Simulation summary

gaseous MoO2F⁻, singlet, anion of: fluorodioxomolybdenum by ωB97X-D3(BJ) -> center–ligand internuclear distance R(Mo–O) 1.712 angstrom, r(Mo-F) 1.918 angstrom, bond angle ∠(F–Mo–O) 122 degrees, θ_O-Mo-O 116 degrees
theta-Al2O3 [C2/m], vacancy of Al, charge -1, spin 1, on the Al site with 4 O at a mean 1.77 Å, about C2h symmetry, nucleus: Al with 6 O at 1.89 to 1.96 Å, part of the defect, 3.61 Å from the atom with the most spin by DD-PBE0 on HSE06 geometries -> e²qQ/h of ²⁷Al 6.69 MHz, net unpaired spin inside the atomic Voronoi polyhedron 0.000 electrons
oxidation of the Si-Si bond in the silicon cluster model SiH2(SiH3)-SiH3 by H2O2 in aqueous solution, with 3 extra water molecules treated explicitly, 1 mol L⁻¹ etchant, oxidation via a multistep mechanism by LC-ωPBE-D3(BJ)/SMD//B3LYP-D4 (remark: this method missed its lab check) -> Δ‡G at 25 °C (greatest increase from the reactants or any preceding local minimum) 153.9 kJ mol⁻¹, log10 of the Eyring rate constant per bond (s⁻¹) at 25 °C and 1 M etchant -14.2
zinc-blende GeSi, interstitial gold (Au_i) by HSE (remark: a lower state may be missing; spin-orbit coupling matters here, and is left out; a less sure level; less sure for a partly filled d or f shell; this method missed its lab check) -> (1+/0) level relative to the valence band maximum 0.76 eV, (1+/0) level's depth below the conduction band minimum 0.33 eV
Ti(N(CH3)2)3Cp adsorbed on Si/Ti-terminated C54-TiSi2(131) (axes a < b < c) by rev-vdW-DF2 (remark: this method missed its lab check; some starts fell apart, so it may be short-lived) -> formation energy relative to gas-phase Ti(N(CH3)2)3Cp -2.07 eV, energy of formation from Ti(s), CH4(g), NH3(g) and H2(g) 7.29 eV
amorphous In-Ga-Zn oxide (In:Ga:Zn = 1:4:1), Ga atom (bonded to 5 O; 3.18 Å from the defect) at interstitial H (charge -1; as H on metal; nearest metals In at 1.9 Å, In at 2.0 Å, Zn at 2.8 Å, In at 2.9 Å and Ga at 3.2 Å) by r²SCAN (remark: such values missed their lab check; a learned potential made the glass; usually not the lowest form at this charge) -> C_Q(⁷¹Ga) 21.1 MHz, η (EFG) 0.60
La on Si's site in a stack of amorphous SiO2 between Ru(0001) electrodes with 1.1 more O per nm², 8.6 Å from the electrode's outer plane at interface 1, in the amorphous SiO2, at a site bonded to 4 O, 10.5×10¹³ per cm² by LAK (remark: one site in one model; a lone defect's would differ; not checked against measurements) -> formation energy at the electrode's Fermi level (against double hcp La and Si) 0.05 eV
isolated slab with 5 metal-atom layers built from bulk P42/nmc ZrO2 in the (112) orientation, indexing cell: 3.6 × 3.6 × 5.2 Å, adsorbates: none, symmetry: constrained by PBEsol in Quantum ESPRESSO on r2SCAN+rVV10 geometries (remark: not checked against measurements; keeps its phase only while its symmetry is held) -> surface energy σ (mean of both faces) 1.66 J/m^2